When fluorite-type AuIn₂ (-2% equibiaxial strain in (001)) is calculated with r²SCAN (remark: doubtful), the energy relative to the unstrained cell is 3.897 meV/atom.
When cubic zinc monosulfide (+1.5% [001] uniaxial strain) is calculated with PET-OMat-S (machine-learned potential), the energy relative to the unstrained cell is 0.904 meV/atom and the uniaxial stress, positive in tension is 0.935 GPa.